Computed values

With HSE06 hybrid DFT, we obtain for Co9 Hf1 Zr2 (space group R-3m, no. 166) a calculated band gap of 0.00 eV. With SevenNet-l3i5+D3(BJ) (machine-learned potential), we obtain for brookite TiO2 (+5.4% shear strain between [001] and [100]) an energy relative to the unstrained cell of 9.055 meV/atom and a shear stress of 4.954 GPa. With PET-OMat-S (machine-learned potential), we obtain for Mg1 N1 Zr2 (space group C2/m, no. 12) (remark: doubtful; without LO-TO splitting) a highest zone-center phonon frequency of 506 cm⁻¹. With HSE06 hybrid DFT, we obtain for Fe1 O3 Tl1 (space group R-3, no. 148) (+2.25% shear strain between [1-100] and [11-20]) a net magnetic moment of 0.01 μB per atom. Calculations on Ge1 Ir1 Sr2 (space group R3m, no. 160) with DFT (PBEsol) (remark: without LO-TO splitting) yield a highest zone-center phonon frequency of 225 cm⁻¹. With r2SCAN meta-GGA, we obtain for Ca1 Cl6 Cs1 Sb1 (space group P312, no. 149) (-0.5% biaxial strain in the (0001) plane) an onset of strong absorption (10 per μm) of 3.925 eV, a reflectance at 589 nm of 9.171 %, a refractive index at 589 nm of 1.869, an extinction coefficient at 589 nm of 0.000, a refractive index at 193 nm of 1.889 and an extinction coefficient at 193 nm of 1.952. Calculations on MnFe5CoGe (space group P2/m) (+1% biaxial strain in the (100) plane) with HISS yield a density of states within about 0.4 eV of the Fermi level of 0.251 states/eV per atom, a spin polarisation near the Fermi level of -26.04 % and a largest spin moment on one atom of 3.892 μB. Calculations on Pd3Zn (space group Fm-3m) with SCAN+rVV10 yield a volume of 14.4 Å³ per atom.